Simulation summary

According to r2SCAN, rhombohedral perovskite rubidium germanium triiodide has an average electron effective mass of 0.27 m_e.
At the LDA level, YSc2GaN4 (space group No. 1) shows an average electron effective mass of 0.27 m_e.
According to LDA, ScSb3Se2Te4 (space group R3m) (remark: doubtful: the gap is so narrow that the bands may be inverted) has an average electron effective mass of 0.15 m_e.
At the optB86b-vdW level, KLaSn2O6 (space group No. 123) shows an average electron effective mass of 0.22 m_e.
According to vdW-DF-cx, BiInO2S (space group I4mm) (remark: doubtful: the gap is so narrow that the bands may be inverted) has an average electron effective mass of 0.54 m_e.
According to PBEsol+SOC, InGaN2 (space group No. 156) has an average electron effective mass of 0.05 m_e.
According to optB88-vdW, SnHfO4 (space group No. 88) (cell parameters taken from SnGeO4) has an average electron effective mass of 0.44 m_e.
According to PBEsol, Ca2SrP2O8 (space group R-3m) (+3.6% uniaxial strain along [0001], other dimensions held) has an average electron effective mass of 1.45 m_e.